Computed values

Compound	Symmetry	System	Method	Remark	Result
Cu$_{2}$La (110)	I4$_{1}$/amd, #141	12.7 Å film	PBEsol	-	calculated band gap E$_{g}$ 0.00 eV
NbRh (101)	P4/mmm, #123	4.6 Å film	HSE06	doubtful: the cells may differ in a second way, such as a distortion that only some of them made, so their differences needn't come from the stated change	DOS within ~0.2 eV of E$_{F}$ 0.945 states/eV per atom
sodium ozonide (010)	Imm2, #44	13.5 Å film	HISS	doubtful: it includes the strain energy of another functional's geometry	surface energy γ 0.54 J m-2
ordered Sc$_{2}$S$_{0.5}$Te$_{2.5}$ (010)	C2/m, #12	7.8 Å film	HSE03	-	ionization potential (IP) 5.00 eV
BaGeIn	P3m1, #156	neutral germanium-on-indium antisite (GeIn), 27-atom cell	PBEsol	-	DOS within ~0.4 eV of E$_{F}$ 0.464 states/eV per atom
Hf$_{2}$NbTe$_{6}$	-	neutral missing tellurium atom (VTe) (next to 3 Hf) in a sheet, 27-atom cell	LDA	-	DOS within ~0.4 eV of E$_{F}$ 0.461 states/eV per atom
Mg$_{7}$RuY$_{3}$	P6$_{3}$/mmc, #194	lanthanum substitutional on yttrium (LaY), 1 in 12	mBEEF	-	DOS within ~0.4 eV of E$_{F}$ 0.615 states/eV per atom
Hf$_{2}$Mo$_{2}$V$_{3}$	C2/m, #12	-	PBEsol+SOC	-	calculated band gap E$_{g}$ 0.00 eV
AlAu$_{2}$Pd$_{3}$	Cmmm, #65	-	PET-OMAD-S (machine-learned potential)	-	Voigt–Reuss–Hill shear modulus 48.50 GPa; Young's modulus (Voigt–Reuss–Hill average) 133.1 GPa; Voigt-Reuss-Hill Poisson ratio ν$_{VRH}$ 0.372
CoGeV	Pnma, #62	-	MACE-MPA-0 (machine-learned potential)	-	average volume per atom 13.0 Å^3/atom
Ag$_{3}$AlCa$_{2}$Sn$_{4}$	P$\bar{4}$m2, #115	-	PBEsol	-	DOS within ~0.4 eV of E$_{F}$ 0.222 states/eV per atom
CdFrP	P4/nmm, #129	-	r²SCAN+SOC	-	calculated band gap E$_{g}$ 0.61 eV